RPBE//rev-vdW-DF2 run on SiH2Cl adsorbed on the Ti-precovered Si-terminated C54-TiSi2(111) surface (17.6 Ti/nm²), periodic surface cell of 1.36 square nanometres (remark: the same calculation in rev-vdW-DF2 missed its lab check on clean surfaces; the program warned about an electronic state; an adsorbed state may be short-lived) finished: E_form (ref. SiH4(g), HCl(g), H2(g)) = -2.71 eV, change in E_ads with respect to the pristine surface (positive = less strongly bound) = -2.03 eV
r2SCAN+rVV10//rev-vdW-DF2 run on Al(CH3)Cl surface species on an Al3Ta(110) slab with aluminum termination (remark: the same calculation in rev-vdW-DF2 missed its lab check) finished: E_form using solid Al and CH4, HCl and H2 gases as references = -1.51 eV
rev-vdW-DF2 run on Mo(CH2CHCHCH2)2(CH2CHCHCH)* on Mo(110) (remark: this method missed its lab check) finished: formation energy w.r.t. Mo(s) + CH4(g) + H2(g) = 7.13 eV
DFT-HSE06 run on O at an interstitial site in amorphous In-Ga oxide (In:Ga = 3:1 at. ratio), at a site where it rests at charge 0 as a peroxide ion, with O bonded to In at 2.13 Å, In at 2.32 Å, In at 2.38 Å, and O bonded to In at 2.14 Å, In at 2.15 Å, Fermi level at the conduction band minimum, against ½O2 (remark: a learned potential made the glass; not checked against measurements, and a related check on crystals missed; a single hole may be bound too weakly; one site in one model; includes a lasting rearrangement of the glass) finished: defect formation energy, q = -1 = 0.58 eV
DFT-HSE06 run on N_O defect in a-Ga-Zn-O (Ga/Zn = 1/2), site: O, original coordination: 2 Ga (1.86, 1.87 Å) + 1 Zn (2.00 Å), Fermi level: CBM, reference states: ½N2 and ½O2 (remark: a learned potential made the glass; not checked against measurements, and a related check on crystals missed; one site in one model) finished: defect formation energy, q = +1 = 5.64 eV, defect formation energy, q = -1 = 3.24 eV
HSE06 (relaxed in HSE06) run on O at an interstitial site in amorphous In-Ga-Zn oxide (In:Ga:Zn = 1:1:2 at. ratio), at a site where it rests at charge 0 as a peroxide ion, with O bonded to Ga at 1.89 Å, Ga at 1.97 Å, and O bonded to Zn at 2.10 Å, In at 2.14 Å, Fermi level at the conduction band minimum, against ½O2 (remark: a learned potential made the glass; not checked against measurements, and a related check on crystals missed; one site in one model; includes a lasting rearrangement of the glass) finished: defect formation energy, q = -2 = -1.18 eV
DFT-HSE06 run on Cl_O defect in a-Ga-Zn-O (Ga/Zn = 1/1), in place of an O atom that was bonded to Ga at 1.92 and 1.96 Å and Zn at 2.00 and 2.21 Å, Fermi level at the bottom of the conduction band, with 1/2 Cl2 and 1/2 O2 as references (remark: a learned potential made the glass; not checked against measurements; one site in one model) finished: defect formation energy, q = +1 = 1.94 eV
r2SCAN+rVV10//rev-vdW-DF2 run on Zr(MeCp) adsorbed on Si-terminated ZrSi2(021) (axes c < a < b) (remark: the same calculation in rev-vdW-DF2 missed its lab check) finished: formation energy w.r.t. Zr(s) + CH4(g) + H2(g) = 3.70 eV
r2SCAN+rVV10//rev-vdW-DF2 run on atomic N adsorbed on Co/Si-terminated CoSi(100) precovered with 9.4 SiCl per nm², 1.17 nm² cell (remark: the same calculation in rev-vdW-DF2 missed its lab check on clean surfaces; the slab's lower magnetic state isn't used) finished: ΔEf [NH3(g)/H2(g) reference] = 1.56 eV
DD-PBE0 run on interstitial O in amorphous InGaZnO4 of low density (5.53 g/cm³), at a site where it rests at charge 0 as a peroxide ion, with O bonded to Ga at 1.87 Å, Zn at 1.95 Å, and O bonded to Zn at 1.96 Å, Zn at 2.19 Å, Fermi level at the conduction band minimum, against ½O2 (remark: a learned potential made the glass; not checked against measurements, and a related check on crystals missed; one site in one model) finished: defect formation energy, q = -2 = -1.87 eV
DFT-HSE06 run on F at an interstitial site in amorphous In-Ga-Zn oxide (In:Ga:Zn = 10:1:1 at. ratio), mean over 3 sites with 2 In + 1 Zn around the defect's anion, Fermi level at the conduction band minimum, against ½F2 (remark: a learned potential made the glass; not checked against measurements) finished: defect formation energy, q = -1 = -2.78 eV
optB88-vdW//rev-vdW-DF2 run on OCHNCHCO* on Cu(111) (remark: the same calculation in rev-vdW-DF2 missed its lab check) finished: ΔE_form (ref. H2O(g), CH4(g), NH3(g), H2(g)) = 5.50 eV